r2SCAN with spin–orbit coupling predicts that CsSb(SO4)2 (P2_12_12_1) has a spin splitting ΔE_VB of 3 meV and a CB spin splitting of 0.00 meV.
r2SCAN with spin–orbit coupling gives NaLiTiS3 (P2_1/m) a spin splitting ΔE_VB of 0.00 meV, a k-linear spin-splitting coefficient of the valence band of 0.00 eV Å, a CB spin splitting of 0.00 meV and a conduction-band spin-splitting coefficient α of 0.00 eV Å.
r2SCAN with spin–orbit coupling predicts that TlMoO2(PO4) (Fddd) has a spin splitting ΔE_VB of 0.00 meV, a k-linear spin-splitting coefficient of the valence band of 0.00 eV Å, a CB spin splitting of 0.00 meV and a conduction-band spin-splitting coefficient α of 0.00 eV Å.
r2SCAN with spin–orbit coupling predicts that NaMgBeF5 (C2/c) has a spin splitting ΔE_VB of 0.00 meV, a k-linear spin-splitting coefficient of the valence band of 0.00 eV Å, a CB spin splitting of 0.00 meV and a conduction-band spin-splitting coefficient α of 0.00 eV Å.